[r²SCAN-D4//rev-vdW-DF2] solid Zr(C13H19)(C7H7) (C13H19 has SMILES C=C(C)[CH-]C1=CCC2CC1C2(C)C, C7H7 has SMILES C1=CC=C[CH-]C=C1), crystal of discrete molecules, P212121, 4 f.u. per primitive cell (remark: the same calculation in rev-vdW-DF2 missed its lab check on differences between like compounds): static energy of sublimation ΔE_sub, phonons and molecular vibrations excluded = 111.3 kJ mol⁻¹, molar enthalpy of sublimation at T = 298 K, taken as the electronic sublimation energy minus 2RT = 106.4 kJ mol⁻¹, D4 dispersion correction to the static sublimation energy = 74.2 kJ mol⁻¹
[ωB97M-V//ωB97X-D3(BJ)] dissociation of MnH(CO)5 into Mn(CO)5 and H in the gas phase (remark: not checked against measurements): BDE at 0 K = 2.88 eV
[r2SCAN] monoclinic (P21/c) ZrO2 with La on 3.12% of the cation sites and F on 1.56% of the anion sites, stress-free, one quasi-random Zr31LaO63F cell: average clamped static dielectric constant = 20.4, smallest principal component of the clamped static dielectric tensor = 17.1, intermediate principal value of the clamped static dielectric tensor = 21.1, largest eigenvalue of the static dielectric tensor at fixed strain = 23.1
[RPBE on r²SCAN geometries] α-cristobalite SiO2(101) with 4.9 Si-H per nm², recoil ejection of H from the surface, T = 0 K, cell area A = 1.63 nm², outward recoil ⊥ surface, outermost H bound to 1 surface Si (remark: not checked against measurements): frozen-geometry removal energy E_rem of neutral H = 4.12 eV
[r²SCAN+rVV10] one Ni atom on free-standing pristine graphene, at 4% biaxial tension, where it lands: QB(Ni) = 0.52 e, Hirshfeld magnetic moment of Ni = 0.00 μ_B, N↑ − N↓ = 0 μ_B, shortest Ni-C distance = 2.08 Å
[a collision-limit estimate on r²SCAN-D4//PBE0-D3(BJ)] gas-phase reaction SeMe(SH) → SeMe + SH (remark: not checked against measurements): upper-bound log10 k(p→∞) at 200 °C, with k in s⁻¹ = -9.1, upper-bound log10 k(p→∞) at 300 °C, with k in s⁻¹ = -4.6, upper-bound log10 k(p→∞) at 400 °C, with k in s⁻¹ = -1.5
[PBEsol ΔSCF on r²SCAN+rVV10 geometries] Ge(100)-2×1 surface saturated with H–Ge–Ge–OH dimers, all oriented the same way within a row, N atom (in C9H24HfN3; bonded to 2 C and Hf; one of 3 alike) of the adsorbed product of the step O-H* + Hf(NEtMe)4 → O-Hf(NEtMe)3* + HNEtMe, areal coverage of 0.78 per square nanometer (remark: its lab check passed, but had no case like this; the product may have lower forms): N 1s BE (vs. E_vac of the adsorbate-free surface, one-point calibration to experiment) = 402.43 eV
[transition-state theory on optB88-vdW//r²SCAN+rVV10 (no better than guessing on published processes)] clean Ru(0001) vs. methylated amorphous SiO2 as a proxy for SiOCH, with Si-CH3 and OH densities of 2.8 and 1.4 nm⁻², initial uptake of tricarbonyl(1,3-cyclohexadiene)ruthenium after the inhibitor aniline (100 Pa; a layer with a one-molecule gap in each cell wherever it stays), at 10 Pa precursor (remark: r2SCAN+rVV10 missed its lab check on sticking probabilities; first steps on ideal surfaces, not a film's selectivity; one patch of a glass that a learned potential made; the limits are for a further step that takes 1 s or no time; the slab may have a lower form; this approach missed its lab check on selectivity; uptake on Ru(0001) may be too high; uptake on SiOCH is rough): lower limit of the common logarithm of the Ru(0001)-to-SiOCH uptake-rate ratio at 150 °C = 11.7, lower limit of the common logarithm of the Ru(0001)-to-SiOCH uptake-rate ratio at 250 °C = 10.7, lower limit of the common logarithm of the Ru(0001)-to-SiOCH uptake-rate ratio at 350 °C = 10.0, orders of magnitude by which uptake on Ru(0001) is faster than on SiOCH at 150 °C, upper limit = 13.3, orders of magnitude by which uptake on Ru(0001) is faster than on SiOCH at 250 °C, upper limit = 12.6, orders of magnitude by which uptake on Ru(0001) is faster than on SiOCH at 350 °C, upper limit = 11.4
[optB88-vdW//rev-vdW-DF2] the reaction Rh(acac)(CO)2(g) + AlI3(g) + 1/2 H2(g) → RhAl(s) + CH3CCC(CH3)O(g) + 2 CO(g) + 3/2 I2(g) + H2O(g), acac: acetylacetonate (remark: this method missed its lab check, putting depositions too far uphill): ΔE_elec of reaction = 3.99 eV, free energy of reaction, ΔGr, at 200 °C and a partial pressure of 1 bar for each gas = 1.65 eV, free energy of reaction, ΔGr, at 300 °C and a partial pressure of 1 bar for each gas = 1.19 eV, free energy of reaction, ΔGr, at 400 °C and a partial pressure of 1 bar for each gas = 0.73 eV
[LC-ωPBE-D3(BJ)/SMD//B3LYP-D4] aqueous oxidation of the Si-Si bond of SiH(GeH3)2-SiH3 (a cluster model of SiGe) by peracetic acid, etchant conc. 1 M, single-step oxidation, 3 added explicit H₂O (remark: this method missed its lab check; the change with temperature is unreliable): lg(k/s⁻¹) per bond from Eyring theory at 80 °C and c(etchant) = 1 mol/L = -8.2
[optB88-vdW//rev-vdW-DF2] Ru adatom on O-precovered Ru(0001) (9.8 O/nm²), 1.02 nm² of surface per periodic cell (remark: the same calculation in rev-vdW-DF2 missed its lab check on clean surfaces; the layer rearranges into a higher form than its reference, and a lower one may exist): formation energy against Ru(s) = 1.94 eV, change in adsorbate binding energy from the clean surface (positive = weakened, negative = strengthened) = 0.68 eV
[r²SCAN+rVV10] amorphous TiO2 with 4.1 OH per nm², carrying the product of O-H* + MoOF4 → O-MoOF3* + HF, reaction MoOF3* + H2 → MoHOF2* + HF, 1.46 nm² cell (remark: not checked against measurements; one patch of a glass that a learned potential made): transition-state energy relative to the separated reactants = 1.11 eV, E(adsorbed products) − E(separated reactants) = 0.72 eV, reaction energy from the separated reactants to the separated products = 1.45 eV, byproduct desorption energy, E_des = 0.72 eV
[ωB97M-V//ωB97X-D3(BJ)] gas-phase ion-pair formation e⁻ + TaF4(OiPr) → TaF3(OiPr)⁺ + F⁻ + e⁻ (remark: not checked against measurements): thermochemical threshold Eth(0 K) = 9.15 eV
[r²SCAN+rVV10] otherwise clean Si(001)-2×1 with one As atom replacing the atom at the nearest equivalent top site not bonded to the site, reaction Cl* + H* → HCl(g) (recombinative desorption) at the two atoms of one dimer (Si-Cl and Si-H), cell cross-section 2.36 nm² parallel to the surface (remark: not checked against measurements): reaction energy with products at infinite separation = 2.96 eV, reaction energy to the adsorbed products, before desorption = 2.73 eV, E_des (product) = 0.23 eV
[ωB97X-D3(BJ)] gaseous SF3⁺, singlet, cation of: sulfur trifluoride: mode 1 harmonic frequency (6 modes sorted low to high) = 389 1/cm, mode 2 harmonic frequency (6 modes sorted low to high) = 390 1/cm, mode 3 harmonic frequency (6 modes sorted low to high) = 539 1/cm, mode 4 harmonic frequency (6 modes sorted low to high) = 1003 1/cm, mode 5 harmonic frequency (6 modes sorted low to high) = 1007 1/cm, mode 6 harmonic frequency (6 modes sorted low to high) = 1008 1/cm
[r²SCAN with semicore states] amorphous In-Ga-Zn-O (In:Ga:Zn = 1:3:6), In atom (bonded to 6 O at 2.08 to 2.35 Å), sample 1, generated by quenching, no defect introduced (remark: such values missed their lab check, which had only other elements; a learned potential made the glass): ¹¹⁵In nuclear quadrupole coupling constant (C_Q) = -129 MHz
[r2SCAN] alpha-Al2O3 (R-3c), interstitial Au, net spin 0 μB at charge +5 and 1 μB at charge +4 (remark: the same atoms are lower as another defect; one charge is never the lowest (negative U); an unsure charge correction; one charge would lose its carrier to a band; this method missed its lab check): transition level (4+/5+) above Ev = -0.48 eV, transition level (4+/5+) below Ec = 7.63 eV
[PBE0-D3(BJ)//ωB97X-D3(BJ)] neutral loss of NCO on electron ionization of gaseous TeCl(NCO) (products: TeCl⁺ + NCO + 2 e⁻) (remark: not checked against measurements): thermochemical threshold Eth(0 K) = 11.32 eV
[HSE06] V_O near the a-Al2O3/a-In3GaZn2O8 interface, layer: amorphous In3GaZn2O8, distance from interface 2: 0.6 Å, bonded atoms: 1 Al + 1 Ga + 1 In (remark: one site in one model; shallow levels aren't counted; a lower structure may be missing): most stable charge state over the full EF range of the a-In3GaZn2O8 bandgap = 2 e
[HSE06+rVV10 on r²SCAN+rVV10 geometries] single Cd atom on free-standing pristine h-BN monolayer, relaxed adsorbed position, 72 atoms per periodic cell of the sheet: highest occupied eigenvalue aligned to the electrostatic vacuum potential on the atom's side = -5.84 eV, bottom empty electronic level, measured from the vacuum level on the side where the atom sits = -1.13 eV
[PBEsol + Landauer transport] hcp Ru(0001) / one sheet of h-BN / hcp Ru(0001) junction, listed bottom to top, matched 13:16:13 in surface cells, largest strain 1.4%, twist angles 14° then 14° between close-packed rows of neighbouring layers, using the sheet's zigzag rows (remark: the same calculation in r2SCAN missed its lab check on sharp joins of pure metals; an idealized interface; a layer is distorted or partly rebuilt): areal resistance = 2.69 fΩ m², R̄ = 81.8 %, ballistic Landauer conductance per unit area = 0.3039 ×10¹⁵ S/m²
[LC-ωPBE-D3(BJ)/SMD//B3LYP-D4] Si–O bond-breaking reaction in the etching of SiO2 by aqueous HF2⁻ with NH4⁺, modeled by the Si(OSiH3)2F-OSiH3 cluster, 3 more waters included explicitly, 1 mol dm⁻³ etchant with its components already associated, proceeds associatively (remark: this method missed its lab check; the change with temperature is unreliable): per-bond log10 TST rate (rate in s⁻¹) for 1 M preassociated etchant at T = 80 °C = 2.4
[r²SCAN-D4//ωB97X-D3(BJ)] gaseous CHF2CH2, name: 2,2-difluoroethyl radical (remark: not checked against measurements): vertical ionization energy = 10.39 eV, AIE (cation rearranges) = 7.59 eV, vertical electron affinity EA_v = 0.55 eV, adiabatic EA (anion relaxes to weakly associated fragments) = 1.65 eV, VDE of the anion (dissociated into weakly bound fragments) = 3.98 eV
[HSE06-D3(BJ) on r²SCAN+rVV10 geometries] one He atom on free-standing monolayer 1H-WSe2 with two Se vacancies, one in each face and as close as they can be (remark: r2SCAN+rVV10 missed its lab check on the few such cases measured; bonds of the sheet break open; partly strain, at r2SCAN+rVV10's lattice constant): energy at the translocation transition state relative to the isolated gas species and membrane = 4.15 eV, permeation barrier from the physisorbed state = 4.18 eV